DFT results

amorphous form of InGaZnO4, Zn atom (bonded to 4 O; 2.72 Å from the defect) at an O vacancy holding one H (charge -1; as H on metal; the missing O was bonded to 1 In, 1 Ga and 1 Zn; nearest metals Ga at 1.8 Å, Zn at 2.1 Å, In at 2.6 Å, Zn at 2.7 Å and Zn at 3.3 Å) | DFT (r2SCAN) (remark: such values missed their lab check; a learned potential made the glass; it may ionize in a larger cell; metals trap two of the electrons, and in HSE06 such forms are almost never as stable as charge +1; includes a lasting rearrangement of the glass; the sign means little, as η is near 1) | quadrupole coupling C_Q of ⁶⁷Zn: -19.0 MHz | field-gradient asymmetry η: 0.91